Simulation summary

Task: estimate the PET-MAD-S 1.6 (machine-learned potential) result for CdIn4As4Se [R3m].
Answer: formation enthalpy -0.45 eV/atom

Q: What does r²SCAN give for monoclinic indium orthoniobate?
A: The calculated E_gap is 3.75 eV.

Q: What does GGA-PBEsol give for Ru4GeSi3 [R3] (under 4 GPa pressure)?
A: The mean atomic volume is 13.0 Å^3/atom.

Q: What does OFR2 give for the La-Au-Ag compound La2AuAg3 [Pmm2] (under 4 GPa pressure)?
A: The density of states within about 0.2 eV of the Fermi energy is 0.848 states/eV per atom.

Task: estimate the LDA result for the Pt-Au-Li compound Pt2AuLi3 [P4/mmm] (under 3 GPa pressure).
Answer: mean atomic volume 12.8 Å^3/atom

Q: What does GGA-PBEsol give for Ca4AsP11 [P1] (+2% biaxial strain parallel to (100))?
A: The lowest zone-center optical phonon frequency (negative if imaginary) is 46.34 1/cm.

Task: estimate the r²SCAN result for NbRuN2 [Pmc21].
Answer: formation enthalpy -0.41 eV/atom

Q: What does HSE06+D3(BJ) give for Hf2Sn3S10 [P-3m1]?
A: The calculated E_gap is 1.96 eV.

Q: What does GGA-PBEsol give for BaSr3O3 (barium strontium oxide) [R3m]?
A: The calculated E_gap is 0.36 eV.

Task: estimate the GGA-PBEsol result for Nb2O2IBr3 [P1].
Answer: calculated E_gap 0.75 eV

Task: estimate the r²SCAN result for SnSi3 (tin silicide) [R-3m] (+3% biaxial strain parallel to (0001)).
Answer: out-of-plane strain ε⊥ for the (0001) orientation -1.148 %

Task: estimate the r²SCAN result for BeZn3SeTe3 [Pmm2].
Answer: formation enthalpy -0.59 eV/atom

Q: What does rev-vdW-DF2 give for Ni6GeAs [P4/mmm]?
A: The formation enthalpy is -0.23 eV/atom.

Task: estimate the PET-OMat-S (machine-learned potential) result for NaLiSe [P4/nmm].
Answer: formation enthalpy -1.19 eV/atom

Task: estimate the HSE result for the Rh-Zn compound Rh3Zn [P4/mmm].
Answer: mean atomic volume 13.5 Å^3/atom

Q: What does SG4 give for ZnCd3S3Se [P3m1] (at 1 GPa)?
A: The mean atomic volume is 23.8 Å^3/atom.